Formula & Symmetry & Case & Method & Result & experiment \\
\hline
trigonal GeBiSb₃Te₇ & P3m1 & Ge-site Sn, 1 in every 4 substituted & rVV10 & a 4.411 Å; length of lattice vector c 24.04 Å; average distance from the dopant site to its 6 nearest neighbors 3.161 Å; change in cell volume per atom 0.692 % & - \\
rhombohedral Ca₃SiO₅ & R3m & - & DFT-PBE & a 7.189 Å; length of lattice vector c 25.48 Å & a = 7.057, c = 24.974 Å (R, single crystal) \\
1T-SnSe₂ & - & Sn-site Ga, 1 in every 9 substituted & PBE+D3(BJ) & a 3.849 Å; length of lattice vector c 5.811 Å; average distance from the dopant site to its 6 nearest neighbors 2.651 Å; change in cell volume per atom -2.658 % & - \\
MoTe₂ & - & 2D form & DFT-PBEsol & a 3.483 Å; thickness t measured between outermost atomic centres 3.605 Å & - \\
SnO₂ & - & film, in (001) orientation,, thickness ≈ 8 Å & DFT-PBE & a 6.833 Å; lattice parameter b 6.833 Å; average nearest-neighbor distance 2.025 Å; thickness t measured between outermost atomic centres 6.683 Å & - \\
tetragonal ordered Ba₀.₅Sr₀.₅Ti₀.₅Hf₀.₅O₃ & I-4 & - & DFT-PBEsol & a 5.681 Å; length of lattice vector c 8.071 Å; calculated density 6.979 g/cm^3; average nearest-neighbor distance 2.130 Å; separation of the closest pair of atoms 1.967 Å & - \\
TmZn & Pm-3m & - & DFT (LDA) & a 3.443 Å; calculated density 9.531 g/cm^3; average nearest-neighbor distance 2.982 Å; separation of the closest pair of atoms 2.982 Å & a = 3.516 Å (CsCl type, 298 K) \\
monoclinic TaSnS₃Se & Pm & - & r2SCAN+D3(BJ) & a 5.893 Å; lattice parameter b 3.595 Å; length of lattice vector c 6.523 Å & - \\